Calculated properties

With r2SCAN+D3(BJ), we obtain for orthorhombic Hg3 Se4 Zn1 in Amm2, no. 38 (remark: doubtful: it includes the strain energy of another functional's geometry) an E$_{mix}$ (ref. HgSe and ZnSe, both P42/mnm) of 20.27 meV atom⁻¹.